Calculated properties

## Na3LiSe2 (P-4m2)
PBEsol results
elastic Debye temperature: 258.4 K

## geikielite (magnesium metatitanate) (R-3)
HSE06 results
calculated band gap: 5.30 eV
experimental value: band gap 3.7 eV (298 K)

## Sn2PtWS3Se5 (Pm)
rVV10 results
mean distance from Pt to its 6 nearest neighbours: 2.536 Å
mean distance from W to its 6 nearest neighbours: 2.534 Å

## LuTeCl (P4/nmm), lattice fixed to that of CeTeCl
SevenNet-l3i5 (machine-learned potential) results
remark: without LO-TO splitting
highest zone-center phonon: 208 cm-1